Simulation summary

MgZn7S4Se4 (Cm) / r2SCAN / lattice constant a 14.54 Å / lattice constant b 3.933 Å / lattice constant c 13.61 Å
YScTe (P4/nmm, #129), neutral scandium-on-yttrium antisite, simulation box of 24 atoms / HSE06 / density of states within about 0.4 eV of the Fermi level 0.686 states/eV per atom
gold (C2/m, #12), substitutional copper (site 2 of 2), 1-in-27 replacement / HSE03 (remark: doubtful) / density of states within about 0.4 eV of the Fermi level 0.212 states/eV per atom
CoCuIn$_2$ (P6/mmm, #191), neutral copper-on-indium antisite (next to 6 Co), simulation box of 36 atoms / r2SCAN (remark: doubtful) / net spin moment of the cell 13.68 μB
hexagonal yttrium disilicide / r2SCAN / density of states within about 0.2 eV of the Fermi level 0.575 states/eV per atom / mean Fermi velocity 7.239 10⁵ m/s
WTi$_2$SiC$_4$ (Pm, #6), neutral missing carbon atom (next to 2 Si and 2 W), 32-atom supercell, elemental reference states / r2SCAN+SOC (remark: doubtful: it includes the strain energy of another functional's geometry) / formation energy 1.8 eV
NiAu$_4$Cu$_3$Sn$_4$ (Pmmm, #47), neutral tin-on-copper antisite (site 3 of 3), 24-atom supercell, elemental reference states / r2SCAN (remark: doubtful) / formation energy 1.3 eV
Cs$_4$KCuO$_2$Se (P4/mmm, #123), neutral copper-on-selenium antisite, simulation box of 36 atoms / r2SCAN+D3(BJ) (remark: doubtful) / net spin moment of the cell 0.499 μB / largest spin moment on one atom 0.058 μB
Ti$_2$PtAl$_3$ (Cmmm, #65) / r2SCAN / lattice constant a 3.810 Å / lattice constant b 12.05 Å / lattice constant c 4.010 Å
MoPd$_6$Al (P4/mmm, #123), neutral missing molybdenum atom, 32-atom supercell, elemental reference states / r2SCAN (remark: doubtful: it includes the strain energy of another functional's geometry) / formation energy -0.1 eV
Y$_2$ZrSb$_3$ (I4/mmm, #139), bismuth-for-antimony substitution (next to 2 Y and 4 Zr), 1-in-15 replacement / r2SCAN / density of states within about 0.4 eV of the Fermi level 0.364 states/eV per atom
ZrAu$_3$ (Pmmn, #59), (100) slab, 12.0 Å thick layer / r2SCAN+SOC / density of states within about 0.2 eV of the Fermi level 0.572 states/eV per atom
CaNiPt$_3$O$_8$ (R-3m, #166), neutral nickel-on-platinum antisite, simulation box of 26 atoms / BEEF-vdW / theoretical gap between filled and empty levels 0.156 eV
Hf6NiTe2 (P31m), Se substituting for Te, 1 in 6 / HSE06 / density of states within about 0.4 eV of the Fermi level 0.472 states/eV per atom
Sn$_2$Mo$_2$S$_7$Te (Cm, #8), tantalum-for-molybdenum substitution, 1-in-6 replacement / r2SCAN / lattice constant a 12.94 Å / lattice constant b 7.021 Å / lattice constant c 7.528 Å / mean distance from the doped site to its 7 nearest neighbours 2.635 Å / change in volume per atom 1.024 %
coesite (SiO2) (C2/c) / SCAN / theoretical widest gap near the Fermi level 6.405 eV / theoretical gap between filled and empty levels 6.405 eV [experiment: SiO2 (quartz, P3121): band gap 9.0 eV (approximate)]
Mg$_7$PdC$_4$ (Immm, #71), dopants close together / PBEsol+SOC (remark: doubtful: it includes the strain energy of another functional's geometry) / interaction energy of the pair (negative for attraction) -0.373 eV
TaRuRhGa (I-4m2, #119) / HSE06 / theoretical band gap 0.0 eV
Ni$_7$Zn$_3$ (C2/m, #12) / HISS (remark: doubtful: the run may have ended in a false, metastable or unconverged electronic or spin state) / net magnetic moment 0.4 μB per atom
Co$_3$AgCu$_2$ (Cm, #8), rhodium-for-cobalt substitution (next to 4 Ag, 5 Co and 3 Cu), 1-in-18 replacement / r2SCAN / substitution energy -0.3 eV
sodium strontium orthoborate (P2$_1$/c, #14), lead-for-sodium substitution, 1-in-8 replacement / r2SCAN / lattice constant a 5.349 Å / lattice constant b 9.226 Å / lattice constant c 6.200 Å / mean distance from the doped site to its 6 nearest neighbours 2.635 Å / change in volume per atom 3.681 %
Sr$_2$CoTcO$_6$ (I4/m, #87), (100) slab, 5.5 Å thick layer / HSE06 (remark: not the ground state; doubtful: it includes the strain energy of another functional's geometry) / surface energy 0.7 J/m²
V$_5$Au (Cmmm, #65), (100) slab, 4.4 Å thick layer / r2SCAN+SOC / density of states within about 0.2 eV of the Fermi level 1.248 states/eV per atom
beta-calcium nitride, bismuth-for-calcium substitution, 1-in-18 replacement / r2SCAN / net spin moment of the cell 1 μB / largest spin moment on one atom 0.133 μB